Compound  Case  Theory  Remark  Deformation energy of the surface [eV]  Deformation energy of the adsorbate [eV]  Interaction energy of the deformed adsorbate and surface [eV]  Nonlocal dispersion term of the adsorption energy [eV]
imidazole adsorbed on amorphous SiO2 with 2.1 OSiMe3 and 2.1 OH per nm²  coverage 0.69 × 10¹⁴ cm⁻², molecular state  r²SCAN+rVV10  distant slab atoms move, so it may depend on the cell's size; one small patch, and a learned potential made the glass; the surface is metastable, as it has a lower form  0.32  0.02  -1.20  -0.31